Calculated properties

gas-phase reaction Pt(mmp)2 → Pt(mmp) + mmp, mmp: 1-methoxy-2-methyl-2-propoxo
functional: PBE0-D3(BJ)
d_min(Pt-O) to the leaving ligand in the reactant: 1.997 Å
d_max(Pt-O) to the leaving ligand in the reactant: 2.017 Å
total Wiberg-Mayer bond index to the leaving ligand: 0.87
Q_Bader(L), L = leaving ligand, reactant geometry: -0.45 e
vertical electronic dissociation energy (unrelaxed fragments): 463 kJ mol⁻¹